Simulation summary

Calculations on Cu₈Ge(100) in I4/mmm (15.3 Å film) with r2SCAN yield a work function of 4.33 eV.

Calculations on Mn₂B(010) in Fddd (7.1 Å film) with HSE06 (remark: doubtful: the cells may be in different spin or electronic states, so their differences needn't come from the stated change) yield a work function of 4.11 eV.

With HSEsol+SOC, we obtain for Sn₂HgBi₂(100) in P4/mbm (4.3 Å film) a work function of 3.82 eV.

Calculations on Ba₂CuZn(112̄0) in R3m (4.5 Å film) with PBEsol yield a work function of 2.58 eV.

Calculations on the (001) surface of AgCu3In in P-1 (6.1 Å film) with PBEsol yield a work function of 4.17 eV.

With r2SCAN+SOC, we obtain for the (10-10) surface of Hf2ZnC in P63/mmc (14.0 Å film) a work function of 3.88 eV.

With PBEsol, we obtain for LaRhGe(001) in C2/m (10.4 Å film) a work function of 2.55 eV.

With r2SCAN, we obtain for the (100) surface of W3Mo in I4/mmm (8.9 Å film) a work function of 4.82 eV.

With HSE03, we obtain for Y₂Pt₆P(0001) in R3̄m (17.0 Å film) a work function of 4.73 eV.

Calculations on ScHfRuCo(110) in F4̄3m (8.9 Å film) with r2SCAN yield a work function of 4.23 eV.

Calculations on Pt₇Cu₅(010) in C2/m (4.0 Å film) with r2SCAN yield a work function of 4.97 eV.

Calculations on Nb₄GeC₂Sb(112̄0) in P6̄m2 (4.9 Å film) with PBEsol yield a work function of 4.07 eV.

Calculations on a (100) film of SrIn2Bi (about 10 Å thick (on the ordered crystal's own axes), with Al for the outermost In) with HISS+SOC yield a work function of 4.08 eV.

With HSE06, we obtain for the (110) surface of Pt3Ni5 in P4/mmm (3.8 Å film) a work function of 5.05 eV.

With PBEsol, we obtain for hexagonal U₂N₃(0001) (11.3 Å film) a work function of 3.98 eV.

With PBEsol, we obtain for the (11-20) surface of Sc3GeS2 in P-3m1 (3.7 Å film) a work function of 3.68 eV.